Calculated properties

According to DFT-HSE06, Sc substituting for Zr in ZrCu2Sn in P63/mmc (1 in 8) has a substitution energy of -0.66 eV.

At the DFT-HSE06 level, Cd substituting for Au (6-fold site) in ScAuOSe in P21 (1 in 8) shows a calculated gap between filled and empty levels of 0.000 eV.